Within HISS, interstitial H near the interface of SiO2 on the polar faces of 4H-SiC (4.1 Å into the amorphous SiO2 from interface 2, the C face, (000-1), of 4H-SiC against SiO2, bonded to 1 O at charge +1, bonded to 1 Si at charge -1) (remark: one site in one model; the same calculation in HSE06 missed its lab check) is found to have a position of the +1/-1 charge transition level relative to the valence-band maximum of 4H-SiC of 3.35 eV.